Simulation summary

Q: What does LDA give for Ga2NP (R3m) (at 3 GPa)?
A: The electronic DOS in a window of about ±0.2 eV centered on the Fermi energy is 0.078 states/eV per atom.

Task: estimate the PBE result for CeOTe (P3m1, trigonal) ((11-20) plane strained biaxially by +1.6%, remaining dimensions unchanged) (remark: doubtful).
Answer: electronic DOS in a window of about ±0.2 eV centered on the Fermi energy 0.721 states/eV per atom and degree of spin polarisation around E<sub>F</sub> 37.18 %

Task: estimate the optB86b-vdW result for Ti<sub>3</sub>Co<sub>3</sub>GeSi<sub>2</sub> (P-62m, hexagonal) (+0.8% isotropic strain within the (0001) plane).
Answer: electronic DOS in a window of about ±0.2 eV centered on the Fermi energy 0.827 states/eV per atom

Task: estimate the WC result for Sn (Pm-3m) (at 8 GPa).
Answer: electronic DOS in a window of about ±0.2 eV centered on the Fermi energy 0.495 states/eV per atom and Fermi velocity averaged over the Fermi surface 13.99 10⁵ m/s

Task: estimate the LDA (VWN) result for a two-dimensional (2D) nanosheet of NbMoSe<sub>4</sub> (biaxial in-plane strain ε = -1.6%).
Answer: electronic DOS in a window of about ±0.2 eV centered on the Fermi energy 0.728 states/eV per atom

Q: What does revPBE give for awaruite (Ni<sub>3</sub>Fe)?
A: The electronic DOS in a window of about ±0.2 eV centered on the Fermi energy is 0.729 states/eV per atom, the Fermi velocity averaged over the Fermi surface is 3.085 10⁵ m/s, the degree of spin polarisation around E<sub>F</sub> is -58.62 % and the maximum local spin moment is 2.904 Bohr magnetons.
In the lab, it shows an ordered moment of 2.97 μB (Cu3Au type, for Fe, ordered, neutron diffraction).

Q: What does PBE+D3(BJ) give for Cu<sub>2</sub>NF (P-4m2, tetragonal)?
A: The electronic DOS in a window of about ±0.2 eV centered on the Fermi energy is 0.320 states/eV per atom and the Fermi velocity averaged over the Fermi surface is 3.565 10⁵ m/s.

Q: What does r²SCAN give for SrSnGe<sub>2</sub> (P4/mmm, tetragonal) (at 0.5 gigapascals) (remark: doubtful)?
A: The electronic DOS in a window of about ±0.2 eV centered on the Fermi energy is 0.496 states/eV per atom and the Fermi velocity averaged over the Fermi surface is 6.031 10⁵ m/s.